Crystal; Functional; d(Mo–C) at the transition state for the bond being cleaved [angstrom]; TS imaginary mode frequency with a frozen slab (absolute value) [1/cm]; Transition-state net Bader charge of the adsorbate [e]; ZPE(TS) − ZPE(reactant state) [eV]
reaction MoCp2* → Mo(Cp)* + (Cp)* on Mo(110); rev-vdW-DF2; 3.42; 43; -0.91; 0.07
Mo(CO)4* → Mo(CO)3* + CO* on the Si-terminated (10-11) surface of hexagonal MoSi2; rev-vdW-DF2; 2.60; 133; -0.61; 0.00